Q: What does r²SCAN give for GaZn2Au4 (space group Cmcm, orthorhombic)?
A: The resistivity times mean free path along worst axis is 15.1 ×10⁻¹⁶ Ω m².